DFT results

DFT-r2SCAN predicts that ThP₂O₇ (space group Pa3̄, No. 205) (remark: has imaginary modes) has a minimum phonon frequency (negative if imaginary) of -80 cm^-1, a maximum phonon frequency of 1242 cm^-1 and a highest long-wavelength LO phonon frequency ωLO of 1237 cm^-1.
DFT-r2SCAN predicts that MnMo₂S₄ (space group C2/m, No. 12) (remark: has imaginary modes) has a minimum phonon frequency (negative if imaginary) of -144 cm^-1 and a maximum phonon frequency of 434 cm^-1.
DFT-r2SCAN gives BaZn₂F₆ (space group C2/m, No. 12) (remark: has imaginary modes) a minimum phonon frequency (negative if imaginary) of -22 cm^-1, a maximum phonon frequency of 479 cm^-1 and a highest long-wavelength LO phonon frequency ωLO of 479 cm^-1.
DFT-r2SCAN predicts that Au(BF4)F (space group P4/n) (remark: has imaginary modes) has a minimum phonon frequency (negative if imaginary) of -120 cm^-1, a maximum phonon frequency of 1118 cm^-1 and a highest long-wavelength LO phonon frequency ωLO of 1117 cm^-1.
r2SCAN+U predicts that K₃Cu₂NiF₉ (space group P3̄m1, No. 164) (remark: has imaginary modes) has a minimum phonon frequency (negative if imaginary) of -283 cm^-1.
r2SCAN+rVV10 predicts that BaLaCuTeSe₂ (space group Cmcm, No. 63) (remark: has imaginary modes) has a minimum phonon frequency (negative if imaginary) of -23 cm^-1, a maximum phonon frequency of 194 cm^-1 and a highest long-wavelength LO phonon frequency ωLO of 194 cm^-1.
DFT-r2SCAN gives Pb5Zr4TiO15 (space group Cm) (remark: has imaginary modes) a minimum phonon frequency (negative if imaginary) of -53 cm^-1, a maximum phonon frequency of 801 cm^-1 and a highest long-wavelength LO phonon frequency ωLO of 741 cm^-1.
DFT-r2SCAN gives CuSnAsS₄ (space group Imma, No. 74) (remark: has imaginary modes) a minimum phonon frequency (negative if imaginary) of -75 cm^-1 and a maximum phonon frequency of 358 cm^-1.
DFT-r2SCAN predicts that Ba₂Zn₃F₁₀ (space group C2/m, No. 12) (remark: has imaginary modes) has a minimum phonon frequency (negative if imaginary) of -38 cm^-1, a maximum phonon frequency of 505 cm^-1 and a highest long-wavelength LO phonon frequency ωLO of 505 cm^-1.
DFT-r2SCAN predicts that Ba₄CaZr₅O₁₅ (space group I4̄2m, No. 121) (remark: has imaginary modes) has a minimum phonon frequency (negative if imaginary) of -120 cm^-1 and a maximum phonon frequency of 807 cm^-1.
r2SCAN+rVV10 predicts that TlGaCl₄ (space group Pnma, No. 62) (remark: has imaginary modes) has a minimum phonon frequency (negative if imaginary) of -22 cm^-1, a maximum phonon frequency of 401 cm^-1 and a highest long-wavelength LO phonon frequency ωLO of 401 cm^-1.
DFT-r2SCAN predicts that Sr₂Mg₁₂Sn₇ (space group P3̄, No. 147) (remark: has imaginary modes) has a minimum phonon frequency (negative if imaginary) of -33 cm^-1.
r2SCAN+U predicts that Ca₂AgCoF₈ (space group Cmmm, No. 65) (remark: has imaginary modes) has a minimum phonon frequency (negative if imaginary) of -28 cm^-1.
r2SCAN+U predicts that Sr₃Co₂TaO₉ (space group C2, No. 5) (remark: has imaginary modes) has a minimum phonon frequency (negative if imaginary) of -185 cm^-1, a maximum phonon frequency of 849 cm^-1 and a highest long-wavelength LO phonon frequency ωLO of 849 cm^-1.
DFT-r2SCAN gives Na2OsO4 (space group P-62m) (remark: has imaginary modes) a minimum phonon frequency (negative if imaginary) of -190 cm^-1, a maximum phonon frequency of 854 cm^-1 and a highest long-wavelength LO phonon frequency ωLO of 854 cm^-1.
DFT-r2SCAN gives Pb2MgWO6 (space group Fm-3m) (remark: has imaginary modes) a minimum phonon frequency (negative if imaginary) of -125 cm^-1 and a maximum phonon frequency of 849 cm^-1.
r2SCAN+rVV10 predicts that Ba₅As₃ (space group P6₃/mcm, No. 193) (remark: has imaginary modes) has a minimum phonon frequency (negative if imaginary) of -24 cm^-1.
r2SCAN+U predicts that TiVF₆ (space group Fm3̄m, No. 225) (remark: has imaginary modes) has a minimum phonon frequency (negative if imaginary) of -32 cm^-1, a maximum phonon frequency of 636 cm^-1 and a highest long-wavelength LO phonon frequency ωLO of 636 cm^-1.
DFT-r2SCAN gives KH2PO4 (space group I-42d) (remark: has imaginary modes) a minimum phonon frequency (negative if imaginary) of -749 cm^-1, a maximum phonon frequency of 1428 cm^-1 and a highest long-wavelength LO phonon frequency ωLO of 1428 cm^-1.
r2SCAN+U gives alpha-MnMoO4 (space group C2/m) (remark: has imaginary modes) a minimum phonon frequency (negative if imaginary) of -39 cm^-1, a maximum phonon frequency of 986 cm^-1 and a highest long-wavelength LO phonon frequency ωLO of 985 cm^-1.
r2SCAN+U gives Sr₄V₃O₁₀ (space group Immm, No. 71) (remark: has imaginary modes) a minimum phonon frequency (negative if imaginary) of -498 cm^-1.
DFT-r2SCAN gives NdN (space group Fm3̄m, No. 225) (remark: has imaginary modes) a minimum phonon frequency (negative if imaginary) of -122 cm^-1.
DFT-r2SCAN gives Ag₂RhF₅ (space group Cmcm, No. 63) (remark: has imaginary modes) a minimum phonon frequency (negative if imaginary) of -63 cm^-1 and a maximum phonon frequency of 583 cm^-1.
r2SCAN+U+rVV10 gives CoRe₂O₈ (space group P3̄m1, No. 164) (remark: has imaginary modes) a minimum phonon frequency (negative if imaginary) of -35 cm^-1 and a maximum phonon frequency of 1040 cm^-1.